DFT results

compound; space group; theory; mean electron mass [electron masses]; observed
SrLa₃MgAlO₈; Amm2; r2SCAN meta-GGA; 0.61; -
Li₃MoO₄; Pmmn; r2SCAN+U; 1.70; -
CuReO4; I41cd; r2SCAN meta-GGA; 6.70; -
GaN; P42/mnm; r2SCAN meta-GGA; 0.20; GaN (wurtzite, P63mc): electron mass 0.2 m_e (at band edge)
As2Se2S; C2/m; r2SCAN+rVV10; 0.22; -
MgCrV(PO4)2F2; P-1; r2SCAN+U; 3.20; -
La5GaSe8; I-4; r2SCAN+rVV10; 0.82; -
SrH₂Cl₂; C2/m; r2SCAN+rVV10; 1.40; -
Rb₃TaPo₃Se; R3m; r2SCAN+rVV10; 1.10; -
LiNdP4N8; Pnma; r2SCAN meta-GGA; 1.90; -
Ba₃MoO₆; R-3; r2SCAN meta-GGA; 1.50; -
Fe(SeO4)F; P-1; r2SCAN+U; 12.00; -
ordered Na₀.₅Li₀.₅SnBr₃; R3; r2SCAN+rVV10; 1.10; -
GaSe₂; P1; r2SCAN+rVV10; 0.33; -
LaAu₃F₁₂; R-3c; r2SCAN meta-GGA; 8.80; -
Ca₃BeON₂; P4/mmm; r2SCAN meta-GGA; 0.41; -
BaU₂Te₅; I4/mcm; r2SCAN+rVV10; 4.60; -
La₂MnZrS₆; P2₁/c; r2SCAN meta-GGA; 2.00; -
La₂Se₂S; Ibam; r2SCAN+rVV10; 0.47; -
Tb₇PtI₁₂; R-3; r2SCAN+rVV10; 0.86; -
C15H22O2; P21; r2SCAN+rVV10; 8.10; -
K6Mg2O5; C2/m; r2SCAN meta-GGA; 0.46; -
LiPbCrO₄; Imma; r2SCAN+U; 0.64; -
LaNi₂O₄; C2/c; r2SCAN+U; 0.86; -
BaMn(BO₃)₂; R-3; r2SCAN+U; 3.50; -
Ra₃CdSi₂O₈; P-3m1; r2SCAN meta-GGA; 0.39; -
NaInGeTe4; I-4; r2SCAN+rVV10; 0.40; -
Sr₅P₈; C2/m; r2SCAN+rVV10; 0.63; -
Sr₂MnTe₂F₂; P-4m2; r2SCAN meta-GGA; 1.50; -
KLiAgPS₄; I-4; r2SCAN meta-GGA; 0.79; -
SrGe₅Br₁₂; C2/m; r2SCAN+rVV10; 0.49; -
K₂Cr(CO₃)(PO₄); P2₁/m; r2SCAN+U; 1.50; -